DFT results

Within DFT-HSE06, interstitial N in the stack Ru(0001)/amorphous SiO2/Ru(0001), with 1.1 additional O/nm² (interface #1, 1.0 Å from the electrode's outermost atomic layer, 10.5×10¹³/cm²) (remark: one site in one model; run without spin) is found to have a defect-to-electrode electron transfer (Bader charge analysis) of -0.91 and an atoms-in-molecules (AIM) net charge on the nitrogen atom of -0.92 e.
Within r²SCAN ΔSCF, an In atom (with a share of the trapped electrons; neighbours O at 2.12, 2.12, 2.14 and 2.20 Å; nearest metal In at 3.04 Å; 2.75 Å from the defect) at interstitial H (charge -1; as a hydroxyl; nearest metals In at 2.6 Å, In at 2.7 Å, In at 2.8 Å, In at 2.9 Å and In at 2.9 Å) in glassy In2O3 (remark: not checked against measurements; a learned potential made the glass; it may ionize in a larger cell; metals trap two of the electrons, and in HSE06 such forms are almost never as stable as charge +1; includes a lasting rearrangement of the glass; without the cell's charged background, about 0.2 eV higher per unit of positive charge) is found to have a ΔE_B(In 3d) with respect to the pristine-film In average of -0.37 eV.
one Cr atom on free-standing monolayer h-BN with a six-atom hole (one ring) whose 6 rim atoms each carry one H (where it lands) was studied in r²SCAN+rVV10, where its atoms-in-molecules (AIM) charge on Cr equals 0.18 e, its Hirshfeld spin moment of Cr equals 5.54 μB, its total spin magnetic moment equals 6 μB and its shortest Cr-B distance equals 2.58 Å.
Within DD-PBE0 on HSE06 geometries, the v_La defect in hexagonal lanthana (#164) (charge -2, spin 1/2, about Cs symmetry, nucleus: La with 7 O at 2.29 to 2.93 Å, 4.86 Å from the atom with the most spin) (remark: this charge is never the stable one; the state is in doubt) is found to have an atomic spin population (Voronoi partitioning) of 0.011 electrons.
Hf(OiPr)4 adsorbed on hydroxylated α-Al2O3(0001), with 15.3 bridging OH per nm² (adsorbed without dissociation, 0.73/nm²) was studied in r²SCAN+rVV10, where its slab deformation energy equals 0.52 eV, its adsorbate strain energy (distortion/interaction analysis) equals 0.87 eV, its interaction energy between the distorted adsorbate and distorted surface equals -3.57 eV and its adsorption energy contribution from nonlocal vdW correlation equals -1.02 eV.
Cp adsorbed on Hf/N-terminated HfN(100) was studied in optB88-vdW//rev-vdW-DF2 (remark: the same calculation in rev-vdW-DF2 missed its lab check; the program warned about an electronic state), where its E_form using CH4 gas and H2 gas as references equals 3.87 eV.
Within DFT-r2SCAN, cubic carbon (#227) (under [111] uniaxial tensile stress) is found to have a minimum eigenvalue of the acoustic tensor at 12.5% tensile strain of 41.6 GPa.
Within r²SCAN+rVV10, an unsupported 8-cation-layer (110) slab cleaved from ferroelectric o-ZrO2 (Pca21) (c-axis polarization, 4 H2O added to each side of the slab, in-plane cell area 37 Å²) (remark: not checked against measurements; some molecules are loosely bound and turn easily; sensitive to the arrangement of H) is found to have a size of the vacuum-level shift from one face to the other of 0.00 eV and an ionization energy shift with respect to the bare film (referenced to the bulk band edge, average of both faces) of 0.70 eV.